Crystal, Space group, System, Theory, Result
rhombohedral BaHfBi2, "R-3m, rhombohedral", (0001) in-plane biaxial strain of -2%, PET-OMat-S (machine-learned potential), minimum optical phonon frequency ω_min at the Γ point (imaginary modes negative) 68.49 1/cm
rhombohedral ordered Mg0.5Cd0.5O, "R3m, rhombohedral", -, DFT (r2SCAN), minimum optical phonon frequency ω_min at the Γ point (imaginary modes negative) 88.00 1/cm
orthorhombic Nb5Ni, "Cmmm, orthorhombic", -, DFT (r2SCAN), minimum optical phonon frequency ω_min at the Γ point (imaginary modes negative) 92.81 1/cm
rhombohedral ordered In0.5Al0.5P0.5Sb0.5, "R3m, rhombohedral", -, MACE-MPA-0 (machine-learned potential), minimum optical phonon frequency ω_min at the Γ point (imaginary modes negative) 39.65 1/cm
BaYAgS2Se, Cmcm, -, PET-OMAD-S (machine-learned potential), minimum optical phonon frequency ω_min at the Γ point (imaginary modes negative) 32.15 1/cm
tetragonal ordered NbNiSi0.25Ge0.75, "I4mm, tetragonal", -, DFT (r2SCAN), minimum optical phonon frequency ω_min at the Γ point (imaginary modes negative) 108.4 1/cm
monoclinic BiSI (bismuth sulfide iodide), "P21/m, monoclinic", -, r2SCAN+D3(BJ), minimum optical phonon frequency ω_min at the Γ point (imaginary modes negative) 41.21 1/cm
tetragonal Nb4MoAl, "P4/mmm, tetragonal", -, DFT-PBEsol, minimum optical phonon frequency ω_min at the Γ point (imaginary modes negative) 97.63 1/cm; phonon contribution to the basal-plane electrical resistivity at 300 K 16.57 μΩ cm; phonon-limited resistivity along the c axis at 300 K 38.18 μΩ cm; λ 0.370; average distance an electron travels between collisions at 300 K 6.993 nm
tetragonal ordered Hf0.5Zr0.5TaGe, "I4mm, tetragonal", -, hybrid DFT (HSE06), minimum optical phonon frequency ω_min at the Γ point (imaginary modes negative) 103.3 1/cm
rhombohedral K3AgC4N4, "R3c, rhombohedral", -, DFT-PBEsol, "minimum optical phonon frequency ω_min at the Γ point (imaginary modes negative) 35.89 1/cm; ε∞ (isotropic average) 2.525; n_avg (long-wavelength limit, mean over directions) 1.589; birefringence (ne − no) -0.010"
BeZn3S4, P-43m, "+1.6% uniaxial strain along [001], other dimensions held", DFT (r2SCAN), "minimum optical phonon frequency ω_min at the Γ point (imaginary modes negative) 97.55 1/cm; ε∞ (isotropic average) 5.307; n_avg (long-wavelength limit, mean over directions) 2.304; birefringence (ne − no) 0.012"
YGa3N4, Pmm2, on the lattice of InGa3N4, GFN1-xTB (tight binding), minimum optical phonon frequency ω_min at the Γ point (imaginary modes negative) 42.58 1/cm